DFT results

- In2CdGeAs4 [I-42m], (001) facet, outermost layer half a layer of In, subsurface 2 As: r2SCAN+rVV10 vertical relaxation of surface indium (negative towards the centre of the slab) -1.21 angstrom